First-principles data

[DFT-r2SCAN] CoMnN2 in I-42d, (112) slab: γ_surf = 1.40 J m-2
[DFT-PBEsol] MnFeB2 in Pmmn: elastic shear modulus = 173 GPa, elastic modulus (E) = 433 GPa
[DFT-r2SCAN] LaMgSi2 in I41/amd: cell volume per atom = 21.7 A^3/atom
[DFT-HSE06] Co2VO5 in C2/c: mean AM spin splitting at the HSE06 level = 0.090 eV